Computed values

Crystal  Symmetry  System  Functional  Remark  ²⁷Al isotropic hyperfine coupling constant [MHz]  Axial part b of the aluminum-27 hyperfine interaction (A∥ = A_iso + 2b) [MHz]
α-alumina  #167  Mo_Al, charge 0, spin 3/2, about C3 symmetry, nucleus: Al with 6 O at 1.84 to 1.98 Å, 3.53 Å from the atom with the most spin, mean of 3 alike  DD-PBE0 on HSE06 geometries  the isotropic part lacks core polarization  3.95  0.60
wurtzite aluminum nitride  #186  Sc_Al-Vac_N complex, charge -1, spin 1, about Cs symmetry, nucleus: Al with 4 N at 1.86 to 1.93 Å, 3.05 Å from the atom with the most spin  PBEsol on HSE06 geometries  the isotropic part lacks core polarization  -1.76  1.34